formula; space group; case; theory; remark; defect formation energy [eV]
AgGa7; Fm-3m; neutral Ag vacancy, 32-atom cell, Ga-rich; PBEsol; doubtful; 0.34
SrIrSi; P4/nmm; neutral H interstitial, 24-atom cell, from the pure elements; BEEF-vdW; -; -0.56
In₃Ti₄Hf₂; C2/m; neutral In_Ti (next to 2 Hf, 4 In and 6 Ti), relative to the pure elements, supercell of 27 atoms; MACE-MPA-0 (machine-learned potential); -; 0.11
InAl2PAs2; P3m1; neutral As-on-In antisite (next to 3 As and 1 P), 48-atom cell, from the pure elements; r2SCAN; -; 1.75
Ba3Ca3As2P4; P-62m; neutral As interstitial, 36-atom cell, from the pure elements; r2SCAN; -; 1.07
Ge₃Bi₂S₆; R3m; neutral Biᵢ, relative to the pure elements, supercell of 33 atoms; OFR2; doubtful: it includes the strain energy of another functional's geometry; 0.59
Pd₅TiSb; P4/mmm; neutral Pd_Sb, relative to the pure elements, supercell of 28 atoms; PBEsol; -; 0.62
MnMg₁₅; P6̄m2; neutral Va_Mg (site 2 of 5), 48-atom supercell, Mg-rich conditions; SevenNet-l3i5 (machine-learned potential); -; 0.61
In₃PtSc₄; P4/mmm; neutral In_Pt, relative to the pure elements, supercell of 32 atoms; r2SCAN; -; 1.98
RhScLiSb; F4̄3m; neutral Rh_Li, relative to the pure elements, supercell of 64 atoms; MACE-MPA-0 (machine-learned potential); -; 0.74
Al₆Ag; I4/mmm; neutral Va_Al (site 1 of 3), 35-atom supercell, Ag-rich conditions; r2SCAN; -; 0.76
Al₄Ga₄NP₇; Cm; neutral Va_P (site 3 of 7), relative to the pure elements, supercell of 32 atoms; HSE06; doubtful: it includes the strain energy of another functional's geometry; 3.30